Compound  Space group  System  Method  Cell volume per atom [Å³ per atom]
Ru3SiSnY  P-6m2, No. 187  +1.2% isotropic strain within the (0001) plane  PET-OMat-S (machine-learned potential)  18
Ca2NbO6Sc  Pmm2, No. 25  -  MACE-MPA-0+D3(BJ) (machine-learned potential)  14
Ge3Si5  Cmm2  -  r2SCAN  21
B6N5P  R3, No. 146  -3.6% isotropic strain within the (0001) plane  PBEsol  6